Computed values

HSE06+SOC gives holes in orthorhombic Ba2SiO4 (Pnma) a Seebeck coefficient S at T = 900 K and doping concentration 1e+18 cm⁻³ of 836 μV/K, a Seebeck coefficient S at T = 900 K and doping concentration 1e+19 cm⁻³ of 637 μV/K, a Seebeck coefficient S at T = 900 K and doping concentration 1e+20 cm⁻³ of 439 μV/K and a Seebeck coefficient S at T = 900 K and doping concentration 1e+21 cm⁻³ of 239 μV/K.

r2SCAN+SOC gives hole carriers in hexagonal GST124 (remark: The undoped crystal's own electrons and holes change the coefficient by 10 μV/K or more up to 10¹⁸ per cm³ at 300 K, up to 10¹⁹ at 600 K and up to 10²⁰ at 900 K, and the second set's often at heavier doping and lower temperature too. Those values hang on the gap, and on giving electrons and holes the same relaxation time. r2SCAN usually makes a gap too narrow. HSE06 gives these bands a gap of 0.21 eV) a Seebeck coefficient S at T = 900 K and doping concentration 1e+18 cm⁻³ of 51 μV/K, a Seebeck coefficient S at T = 900 K and doping concentration 1e+19 cm⁻³ of 100 μV/K, a Seebeck coefficient S at T = 900 K and doping concentration 1e+20 cm⁻³ of 209 μV/K and a Seebeck coefficient S at T = 900 K and doping concentration 1e+21 cm⁻³ of 93 μV/K.

r2SCAN+SOC gives hole carriers in Ba₂OI₂ (Ibam) a Seebeck coefficient S at T = 900 K and doping concentration 1e+18 cm⁻³ of 765 μV/K, a Seebeck coefficient S at T = 900 K and doping concentration 1e+19 cm⁻³ of 567 μV/K, a Seebeck coefficient S at T = 900 K and doping concentration 1e+20 cm⁻³ of 371 μV/K and a Seebeck coefficient S at T = 900 K and doping concentration 1e+21 cm⁻³ of 185 μV/K.

r2SCAN+SOC gives hole carriers in Dy₂B₄C (Immm) (remark: The undoped crystal's own electrons and holes change the coefficient by 10 μV/K or more up to 10²¹ per cm³ at 300 K, up to 10²¹ at 600 K and up to 10²¹ at 900 K, and the second set's often at heavier doping and lower temperature too. Those values, of which some even have their sign reversed, hang on the overlap, and on giving electrons and holes the same relaxation time. r2SCAN can close a real gap) a Seebeck coefficient S at T = 900 K and doping concentration 1e+18 cm⁻³ of -9 μV/K, a Seebeck coefficient S at T = 900 K and doping concentration 1e+19 cm⁻³ of -9 μV/K, a Seebeck coefficient S at T = 900 K and doping concentration 1e+20 cm⁻³ of -9 μV/K and a Seebeck coefficient S at T = 900 K and doping concentration 1e+21 cm⁻³ of -11 μV/K.

HSE06+SOC gives holes in AlSbO4 (Cmmm) a Seebeck coefficient S at T = 900 K and doping concentration 1e+18 cm⁻³ of 682 μV/K, a Seebeck coefficient S at T = 900 K and doping concentration 1e+19 cm⁻³ of 484 μV/K, a Seebeck coefficient S at T = 900 K and doping concentration 1e+20 cm⁻³ of 290 μV/K and a Seebeck coefficient S at T = 900 K and doping concentration 1e+21 cm⁻³ of 126 μV/K.

r2SCAN+SOC predicts that hole carriers in AlNaSi (P4/nmm) (remark: The undoped crystal's own electrons and holes change the coefficient by 10 μV/K or more up to 10²¹ per cm³ at 300 K, up to 10²¹ at 600 K and up to 10²¹ at 900 K, and the second set's often at heavier doping and lower temperature too. Those values hang on the overlap, and on giving electrons and holes the same relaxation time. r2SCAN can close a real gap. HSE06 gives these bands no gap) has a Seebeck coefficient S at T = 900 K and doping concentration 1e+18 cm⁻³ of 55 μV/K, a Seebeck coefficient S at T = 900 K and doping concentration 1e+19 cm⁻³ of 55 μV/K, a Seebeck coefficient S at T = 900 K and doping concentration 1e+20 cm⁻³ of 61 μV/K and a Seebeck coefficient S at T = 900 K and doping concentration 1e+21 cm⁻³ of 65 μV/K.

HSE06+SOC gives electrons in Ba2UO2(PO4)2 (P-1) (remark: The electrons are so heavy that they may hop rather than move in bands, which the calculation assumes) a Seebeck coefficient S at T = 900 K and doping concentration 1e+18 cm⁻³ of -799 μV/K, a Seebeck coefficient S at T = 900 K and doping concentration 1e+19 cm⁻³ of -601 μV/K, a Seebeck coefficient S at T = 900 K and doping concentration 1e+20 cm⁻³ of -402 μV/K and a Seebeck coefficient S at T = 900 K and doping concentration 1e+21 cm⁻³ of -198 μV/K.

HSE06+SOC gives hole carriers in W₂Ta₂O₁₁ (R3̄m) a Seebeck coefficient S at T = 900 K and doping concentration 1e+18 cm⁻³ of 859 μV/K, a Seebeck coefficient S at T = 900 K and doping concentration 1e+19 cm⁻³ of 660 μV/K, a Seebeck coefficient S at T = 900 K and doping concentration 1e+20 cm⁻³ of 462 μV/K and a Seebeck coefficient S at T = 900 K and doping concentration 1e+21 cm⁻³ of 262 μV/K.

r2SCAN+SOC predicts that hole carriers in Mg₃BO₃F₃ (P6₃/m) (remark: The holes are so heavy that they may hop rather than move in bands, which the calculation assumes) has a Seebeck coefficient S at T = 900 K and doping concentration 1e+18 cm⁻³ of 959 μV/K, a Seebeck coefficient S at T = 900 K and doping concentration 1e+19 cm⁻³ of 761 μV/K, a Seebeck coefficient S at T = 900 K and doping concentration 1e+20 cm⁻³ of 562 μV/K and a Seebeck coefficient S at T = 900 K and doping concentration 1e+21 cm⁻³ of 364 μV/K.

r2SCAN+SOC predicts that n-type carriers in Ba(C₂H₂O₄)(C₂O₄)·2H₂O (C2/c) (remark: The electrons are so heavy that they may hop rather than move in bands, which the calculation assumes) has a Seebeck coefficient S at T = 900 K and doping concentration 1e+18 cm⁻³ of -793 μV/K, a Seebeck coefficient S at T = 900 K and doping concentration 1e+19 cm⁻³ of -594 μV/K, a Seebeck coefficient S at T = 900 K and doping concentration 1e+20 cm⁻³ of -395 μV/K and a Seebeck coefficient S at T = 900 K and doping concentration 1e+21 cm⁻³ of -189 μV/K.

r2SCAN+SOC gives hole carriers in bismuth(III) carbonate (I2₁3) a Seebeck coefficient S at T = 900 K and doping concentration 1e+18 cm⁻³ of 776 μV/K, a Seebeck coefficient S at T = 900 K and doping concentration 1e+19 cm⁻³ of 578 μV/K, a Seebeck coefficient S at T = 900 K and doping concentration 1e+20 cm⁻³ of 380 μV/K and a Seebeck coefficient S at T = 900 K and doping concentration 1e+21 cm⁻³ of 184 μV/K.

r2SCAN+SOC gives electrons in CuPSe4 (C2/c) (remark: The undoped crystal's own electrons and holes change the coefficient by 10 μV/K or more up to 10¹⁸ per cm³ at 600 K and up to 10¹⁹ at 900 K, and the second set's often at heavier doping and lower temperature too. Those values hang on the gap, and on giving electrons and holes the same relaxation time. r2SCAN usually makes a gap too narrow. HSE06 gives these bands a gap of 1.24 eV) a Seebeck coefficient S at T = 900 K and doping concentration 1e+18 cm⁻³ of -274 μV/K, a Seebeck coefficient S at T = 900 K and doping concentration 1e+19 cm⁻³ of -380 μV/K, a Seebeck coefficient S at T = 900 K and doping concentration 1e+20 cm⁻³ of -336 μV/K and a Seebeck coefficient S at T = 900 K and doping concentration 1e+21 cm⁻³ of -146 μV/K.